We ran r2SCAN+rVV10 on SnIrSSe3 in No. 6 and found that its ρ is 7.451 g/cm³, its ⟨dNN⟩ is 2.472 Å, its unit-cell parameter a is 5.267 Å, its b lattice parameter is 3.729 Å, its cell parameter along the c axis is 6.580 Å and its conventional-cell β is 90.77 °. When K2TaBr6 in Fm-3m (-1.5% biaxial strain in the (001) plane) is calculated with r2SCAN, the ρ is 4.330 g/cm³, the ⟨dNN⟩ is 2.800 Å, the minimum first-shell distance around Ta is 2.552 Å, the first-shell Ta bond distance (max.) is 2.569 Å and the εzz (z normal to the (001) plane) is 1.632 %. When FeAu7 in No. 225 is calculated with PBEsol, the ρ is 17.70 g/cm³, the ⟨dNN⟩ is 2.876 Å, the unit-cell parameter a is 8.136 Å and the mean Au-site bond distance (CN = 12) is 2.876 Å. When CsCl-type IrAl (-0.75% uniaxial strain along [001]) is calculated with r2SCAN, the ρ is 13.61 g/cm³, the ⟨dNN⟩ is 2.590 Å, the minimum first-shell distance around Ir is 2.590 Å, the first-shell Ir bond distance (max.) is 2.590 Å and the average transverse strain is 0.217 %. As measured, unstrained IrAl (Pm-3m) has a density of 13.709 g/cm³ (X-ray). We ran r2SCAN on ZrAuF6 in No. 225 and found that its ρ is 4.319 g/cm³. We ran PBEsol on Pb3Sn2HgS6 in No. 12 and found that its ρ is 7.152 g/cm³, its ⟨dNN⟩ is 2.768 Å, its unit-cell parameter a is 17.71 Å, its b lattice parameter is 4.128 Å, its cell parameter along the c axis is 8.230 Å and its conventional-cell β is 104.8 °. When GaAlS2 in I4/mcm is calculated with r2SCAN, the ρ is 3.170 g/cm³, the ⟨dNN⟩ is 2.433 Å, the unit-cell parameter a is 7.556 Å, the cell parameter along the c axis is 5.901 Å and the mean S-site bond distance (CN = 2) is 2.261 Å. We ran HSE06 on LiYbTe2 in Fd-3m and found that its ρ is 6.548 g/cm³, its ⟨dNN⟩ is 3.020 Å and its unit-cell parameter a is 12.09 Å.